4H-SiC(11-20) with 3.7 O per nm² adsorbed onto the initially bare surface, 1.07 nm² cell / HSE06//r2SCAN+rVV10 (remark: a lower structure may exist; a rebuilt layer, which a real surface needn't reach; r2SCAN+rVV10 missed its lab check on level shifts) / ΔV_vac relative to the unmodified surface, referenced to the bulk-like potential in the slab interior 0.13 eV
amorphous SiO2 layer between (001)-oriented TiN electrodes with an additional 1.7 oxygen atoms per square nanometre, N atom (bonded to 6 Ti at 2.05 to 2.20 Å; bonded to the added Ti; in the electrode's outer plane) at Ti on Si's site (2.1 Å into the amorphous SiO2 from the electrode's outer plane) in a stack / DFT-r2SCAN (remark: one small model of the interface) / ground-state Bader charge of N -1.89 e
zinc-blende ZnS (space group F-43m), In migration by the vacancy mechanism, path: the lowest for long-range travel, on Zn's site, paired with a vacancy of Zn, charge -1 / DFT-HSE06 (remark: a rival form or path lies close; not checked against measurements) / lowest eigenvalue of the saddle-point elastic dipole tensor relative to the orientation-averaged ground state (positive for lattice expansion) -1.9 eV / ΔP2 (ΔP1 ≤ ΔP2 ≤ ΔP3), principal values of the saddle-point elastic dipole minus the orientation-averaged ground-state dipole, positive = expansive 2.3 eV / largest eigenvalue of ΔPij = Pij(saddle) − ⟨Pij(ground state)⟩ averaged over orientations (positive for lattice expansion) 4.3 eV
hydroxylated m-HfO2(-111) with terminal and bridging OH coverages of 2.3 and 2.3 nm⁻², Zr atom (in C4H13N2OZr; bonded to O and 2 N, and to 2 O of the surface) of the adsorbed product of the step O-Zr(NMe2)3* + H2O → O-Zr(NMe2)2(OH)* + HNMe2 (earlier: Zr(NMe2)4 binds at O-H and loses NMe2 as HNMe2), coverage 0.76 per nm² / HSE06 ΔSCF on r2SCAN+rVV10 geometries (remark: not checked against measurements; the product may have lower forms; less sure for a transition metal in a compound) / core-level binding-energy shift of Zr 3d5/2 with respect to Zr bonded to 4 N in Zr(NMe2)4 vapor 0.98 eV
the reaction NiCp(NO)* → Ni(Cp)* + NO* on Al/Ni-terminated NiAl(110) precovered with 10.7 H per nm², 0.94 nm² cell / rev-vdW-DF2 (remark: this method missed its lab check on clean surfaces' barriers; the barrier may be too high, as the path starts above the reactants' lowest state; the layer rearranges into a higher form than its reference, and a lower one may exist) / transition-state energy relative to the gas-phase reactant -0.92 eV / difference in gas-referenced transition-state energy between the covered and clean surfaces (covered − clean) 0.59 eV
La- and Mo-codoped o-HfO2 (Pca2₁), La at 12.5% and Mo at 6.25% of the cation sublattice, stress-free, one quasi-random Hf26La4Mo2O64 cell, single domain, axis 1 the long one and 3 along the polarization as counted from fluorite / DFT (LDA) (remark: not checked against measurements) / piezoelectric coefficient e33 -1.77 C m⁻² / piezoelectric coefficient e31 -1.65 C m⁻² / piezoelectric coefficient e32 -1.21 C m⁻² / piezoelectric coefficient e15 -0.11 C m⁻² / piezoelectric coefficient e24 0.76 C m⁻²
rutile titanium dioxide (space group No. 136), Ir_{Ti}, charge +2, spin 3/2, about D2h symmetry, nucleus: Ir with 6 O at 1.89 to 1.94 Å, part of the defect and with the most spin / DD-PBE0 on HSE06 geometries (remark: transition-metal guests' couplings missed their lab check; much of the isotropic part may be the PAW potential's error; the PAW potential made test molecules' isotropic parts too large; the orbital term is left out, and may be large; the isotropic part lacks core polarization) / isotropic hyperfine constant a_iso of iridium-193 -65.5 MHz
SiO2 on polar 4H-SiC surfaces, O vacancy with added F (charge 0; spin moment 1 μB; 1.0 Å into the amorphous SiO2 from the interface at the Si face (0001) of 4H-SiC; nearest its centre are F at 0.1 Å, Si at 1.7 Å and Si at 2.2 Å) in a stack / PBEsol on HSE06 geometries (remark: atoms' shifts narrowly missed their lab check; one small model of the interface) / defect-induced O 1s BE shift in the initial-state approximation (one atom, 3.5 Å from the defect center) 0.08 eV / average initial-state Si 2p BE shift due to the defect for 2 atoms 3.7 Å from its center 0.04 eV
clean hexagonal La2O3(0001) slab, ordered monolayer of the amine C8H19N (R-NH2 → RNH2*, R = octyl), 2.99 molecules per nm², 2 per cell / rev-vdW-DF2 (remark: this kind of calculation missed its lab check; such tilts were far too large) / mean polar angle of the tail axes w.r.t. the surface normal 58 degrees
isolated Re atom on defective free-standing ML InSe (one V_Se, upper face), at the transition state for passing through / r2SCAN+rVV10 / height above the mid-plane of the sheet -2.67 Å / net Bader charge of Re 0.25 e / m_Hirshfeld(Re) 0.42 Bohr magnetons / net spin moment 1 Bohr magnetons / nearest-neighbour Re–Se distance 2.21 Å / nearest-neighbour Re–In distance 2.67 Å
chlorine adatom on molybdenum (211) / r2SCAN+rVV10 (remark: not checked against measurements; the slab's magnetism may be an artefact) / E_ads (vs. isolated atom, negative = bound) -4.871 eV
amorphous oxide with a metal composition of In:Ga:Zn = 1:4:1, Ga atom (bonded to 4 O; 2.62 Å from the defect) at interstitial H (charge -1; as H on metal; nearest metals Zn at 1.7 Å, Zn at 1.7 Å, Ga at 2.6 Å, Ga at 3.1 Å and In at 3.3 Å) / HSE06 on r2SCAN geometries (remark: such values missed their lab check; a learned potential made the glass; usually not the lowest form at this charge) / ⁷¹Ga quadrupole coupling C_Q (eQV_zz/h) -15.7 MHz
MoF6 adsorbed on bare bixbyite In2O3(111), coverage 0.56 per nm², intact / RPBE-D3//r2SCAN+rVV10 (remark: not checked against measurements; partly dissociated, with a bond stretched by over 18%; at best metastable, as a reacted form is lower in r2SCAN+rVV10; a bond of the surface opens) / ΔE_ads (negative means binding) -1.17 eV
P on the Mo site at the (103)[010] symmetric tilt grain boundary in C11b MoSi2, one solute atom per 0.99 nm² / DFT-r2SCAN (remark: not checked against measurements) / segregation energy at the most stable site, relative to a substitutional site in bulk MoSi2 (negative = favorable segregation) -1.40 eV
polar orthorhombic (Pca21) Hf0.5Zr0.5O2 with Ti on 12.5% of the cation sites, (001) film at 0% biaxial strain, one quasi-random Hf14Zr14Ti4O64 cell, uniform polarization reversal with the polar and spacer layers swapping roles / DFT (LDA) (remark: the same calculation in r2SCAN+rVV10 missed its lab check; real films switch at far lower fields) / Ec (intrinsic, max. path slope, forward) 13.4 MV/cm / intrinsic switching field from the maximum slope of the energy path, backward 11.7 MV/cm
α-Al2O3 (0001) (hydroxylated, bridging OH: 15.3 nm⁻²), O atom (in a molecule with no bond to the surface; bonded to C and Si; accepting 2 H bonds from O) of intact adsorbed SiMe3(OEt), coverage 0.73 per nm² / r2SCAN ΔSCF on r2SCAN+rVV10 geometries (remark: not checked against measurements) / core-level O 1s binding-energy shift (relative to O bonded to C and Si in gaseous SiMe3(OEt)) -0.53 eV / initial-state part of the O 1s shift (relative to O bonded to C and Si in gaseous SiMe3(OEt)) 0.43 eV / final-state (screening) part of the O 1s shift (relative to O bonded to C and Si in gaseous SiMe3(OEt)) -0.96 eV
HfN (hafnium nitride) (space group No. 225), P_{i}, most stable site, P takes a site of N and pushes that atom out, P next to 1 N, host N displaced off the lattice sites, P taken from P2 gas / PBEsol on rescaled r2SCAN geometries (remark: not checked against measurements; the small cell strains the interstitial, raising its energy) / solution energy without ZPE correction 5.22 eV / solution energy with zero-point vibrational energy (ZPVE) evaluated at the r2SCAN level 5.29 eV
silicon (111) surface, initially bare with a (2×2) adatom and rest-atom structure, with 11.7 × 10¹⁴ Cl atoms/cm² adsorbed, 1.53 nm² cell / HSE06//r2SCAN+rVV10 (remark: a rebuilt layer, which a real surface needn't reach; r2SCAN+rVV10 missed its lab check on level shifts) / E_HOMO of the slab's top half (vs. vacuum level) -6.50 eV / local LUMO energy in the slab's upper half (vacuum level as zero) -4.86 eV
polar orthorhombic HfO2 whose cation sites are 3.12% La and 3.12% Y, with 1.56% of the O sites vacant to compensate, stress-free, one quasi-random Hf30LaYO63 cell / r2SCAN+rVV10 / effective coordination number around O 3.4 / mean bond distance of O to its bonded neighbours 2.134 Å
amorphous GaZnO_x (Ga/Zn = 1/2), O atom (bonded to 1 Ga and 3 Zn; 2.93 Å from the defect) at an O vacancy (charge +2; the missing O was bonded to 2 Ga and 2 Zn; nearest metals Zn at 2.1 Å, Ga at 2.2 Å, Ga at 2.5 Å, Zn at 2.6 Å and Zn at 3.1 Å) / DFT-r2SCAN (remark: such values missed their lab check; a learned potential made the glass; includes a lasting rearrangement of the glass) / C_Q (e²qQ/h) of ¹⁷O -2.87 MHz / EFG tensor asymmetry 0.42
Si2N2O (disilicon dinitride oxide), Si PKA, sinoite structure, axes c < b < a, bonded to 3 N and 1 O, 200-atom cell at 0 K, kicked along [-0.25 0.69 1], 46° from pointing at a bonded neighbour, on a line that passes 0.5 Å from the O atom 3.3 Å ahead, one trajectory after a recoil of 46.9 eV / RPBE on r2SCAN geometries (remark: not checked against measurements) / maximum potential energy along the trajectory relative to the perfect crystal 33.36 eV
reaction Zr(CH3CH(CH2)CH3)F3* → Zr(CH3C(CH2)CH3)F3* + H* on Al-terminated D023-ZrAl3(110) / rev-vdW-DF2 (remark: the barrier may be too low, as DFT didn't follow the whole path) / transition-state C–H bond length for the bond being broken 1.50 Å / magnitude of the TS imaginary frequency with the slab atoms held fixed 551 cm^-1 / q_ads(TS), net Bader charge -1.39 e / ZPE correction to Ea,fwd -0.14 eV
BeO (beryllium oxide) (space group No. 186), wurtzite structure, in tension along [0001], other stresses relaxed / DFT-r2SCAN / length of the most stretched Be–O bond at 0% tensile strain 1.653 Å / length of the most stretched Be–O bond at 1% tensile strain 1.667 Å / length of the most stretched Be–O bond at 2.5% tensile strain 1.688 Å / length of the most stretched Be–O bond at 5% tensile strain 1.732 Å / length of the most stretched Be–O bond at 7.5% tensile strain 1.789 Å / length of the most stretched Be–O bond at 8.8% tensile strain 1.828 Å
α-cristobalite SiO2(101) with 4.9 single silanols per nm², band of the bend of CH bonded to two C and Hf (mixed with the C-C stretch of CH bonded to two C and Hf; the 2nd highest in wavenumber of 5 such; 2 modes per cell) at the reacting site after the step O-Hf(C5H5)(NMe2)(OH)* + H2O → O-Hf(C5H5)(OH)2* + HNMe2 (earlier: HfCp(NMe2)3 binds at O-H and loses NMe2 as HNMe2, then H2O replaces the grafted group's NMe2 with OH, releasing HNMe2), 1.6 nm² cell / r2SCAN+rVV10 (remark: the product may have lower forms) / relative weight of the specified vibration in the band 79 %
amorphous GaZnO_x (Ga/Zn = 2/1), Zn atom (bonded to 5 O; to 4 O without the defect; 3.84 Å from the defect) at an O vacancy holding one H (charge +1; as H on metal; the missing O was bonded to 3 Ga; nearest metals Ga at 1.8 Å, Ga at 1.9 Å, Ga at 2.8 Å, Ga at 3.5 Å and Ga at 3.7 Å) / LAK on r2SCAN geometries (remark: such values missed their lab check; a learned potential made the glass; includes a lasting rearrangement of the glass) / QCC C_Q for Zn-67 -20.3 MHz
one additional C atom incorporated in an amorphous Ru72B28 matrix, in one cell, at the most stable site, with nearby atoms Ru 1.96, Ru 2.02, Ru 2.03, Ru 2.06, Ru 2.26, Ru 2.37 Å away / DFT-r2SCAN (remark: a most stable site has a host atom moved to another place, and a lower one may have been missed; a learned potential made the glass) / net Bader charge of the carbon atom -0.73 e / partial atomic volume Ω_C (rough estimate) 4.4 Å3 / maximum host-atom displacement (B atom) 4.95 Å
a bilayer of GaSe-type Ga2SeTe (Se-Ga-Ga-Te from the bottom) on GaSe-type Ga2SeTe (Te-Ga-Ga-Se from the bottom) in AbbA BaaB stacking, sites lettered from the bottom, anions in capitals / DFT (LDA) (remark: not checked against measurements) / valence band edge referenced to the upper vacuum level -5.143 eV / CBM energy referenced to the top-surface vacuum level -4.073 eV
HfZrO4 (HZO) (space group No. 7), nearest-neighbor C_{O}–C_{O} pair, polar orthorhombic phase, Hf and Zr in alternate (001) planes, charge +4, at a 4-fold site of O, C1 symmetry, local vibrational mode: the 4th highest of 4 / DFT-r2SCAN (remark: the structure may be metastable in r2SCAN; may lie within the host's longitudinal optical band) / fractional contribution of one of the defect's two carbon atoms to the kinetic energy of the mode 0.54 / squared amplitude of the normalized mass-weighted eigenvector on an O atom close to the defect 0.10 / fraction of the mode's kinetic energy on one O atom 1.36 Å from the defect C atom 0.09 / fraction of the mode's kinetic energy on one O atom 1.37 Å from the defect C atom 0.07 / fraction of the mode's kinetic energy on one O atom 2.63 Å from the defect C atom 0.03
gaseous SnH3I, name: trihydridoiodotin / G0W0@ωB97X-D3(BJ)//ωB97X-D3(BJ) / IE of occupied level 1, numbered from the top with degenerate levels merged 9.8 eV
a-SiO_x with x = 1.75 (simulation cell: Si40O70), one N2 molecule, at one cell's bottleneck, in a ring of 7 Si and 7 O atoms, centred 1.96 Å from the nearest atom of the undisturbed glass, closest contact N to O 2.54 Å / r2SCAN on r2SCAN+rVV10 geometries (remark: not checked against measurements; the glass is a bond-switching model) / activation energy of permeability (peak of the lowest-barrier path across the glass, gas-phase reference) 1.26 eV / overall diffusion barrier along the optimal minimum-energy path (MEP) through the glass, referenced to the lowest-energy site 1.36 eV
CH3CH2I(ads) on CH2CHCHCH2-precovered Ru(0001) with a CH2CHCHCH2 areal density of 2.0 × 10^14 cm⁻², 1.02 nm² cell / rev-vdW-DF2 (remark: this method missed its lab check on clean surfaces) / binding energy to the surface (negative if bound) -1.23 eV / change in adsorbate binding energy from the clean surface (positive = weakened, negative = strengthened) 0.20 eV
GaAlAs2 (P-4m2) with C on 6.25% of the As sites (1.4×10²¹ cm⁻³), ordered alloy, periodic array of neutral dopants, at the undoped r2SCAN lattice, no spin-orbit coupling / LAK on r2SCAN geometries (remark: not checked against measurements) / Γ-valley energy relative to the conduction band minimum in the undoped host 0.142 eV / Γ-valley energy relative to the conduction band edge (doped minus undoped) -0.113 eV / energy of the conduction valley at 0.94 of the way from Γ to M relative to the band edge in the undoped host 0.247 eV / doping-induced change in the energy of the conduction valley at 0.94 of the way along Γ→M relative to the CBM 0.059 eV